Computed values

We ran ωB97X-D3(BJ) on the gas-phase reaction HfCp2Cl2 + B(OH)(OSiH3)2 → Hf(OB(OSiH3)2)Cp2Cl + HCl (second reactant: a molecular model of boron's hydroxyl; surface modeled: silica) and found that its Hf-Cl distance (reacting bond in the first reactant) is 2.41 Å, its Hf-Cl Mayer bond order (reacting bond in the first reactant) is 1.03, its Hirshfeld charge on the Hf in the first reactant is 0.51 e, its H-O distance (reacting bond in the second reactant) is 0.96 Å and its H-O Mayer bond order (reacting bond in the second reactant) is 0.91.
We ran ωB97X-D3(BJ) on the gas-phase reaction HfCpCl3 + cyclo[OSiH2OSiH2OSiH2OSiH2] → Hf(OSiH2OSiH2OSiH2OSiH2Cl)CpCl2 (second reactant: a molecular model of a siloxane ring of four Si; surface modeled: silica) and found that its Hf-Cl distance (broken bond, in the product) is 5.39 Å, its Hf-Cl Mayer bond order (broken bond, in the product) is 0.00, its Hf-O distance (new bond in the product) is 1.94 Å, its Hf-O Mayer bond order (new bond in the product) is 1.01, its Si-Cl distance (new bond in the product) is 2.06 Å and its Si-Cl Mayer bond order (new bond in the product) is 1.10.
When the reactant complex of the gas-phase reaction HfCp2Cl2 + SiH(OSiH3)3 → HfHCp2Cl + SiCl(OSiH3)3 (singlet; second reactant: a molecular model of a hydride; surface modeled: silica) is calculated with ωB97X-D3(BJ), the Hf-Cl distance (bond that the reaction breaks) is 2.42 Å, the Hf-Cl Mayer bond order (bond that the reaction breaks) is 0.91, the Si-H distance (bond that the reaction breaks) is 1.47 Å, the Si-H Mayer bond order (bond that the reaction breaks) is 0.95, the Hf-H distance (bond that the reaction forms) is 3.71 Å and the Hf-H Mayer bond order (bond that the reaction forms) is 0.00.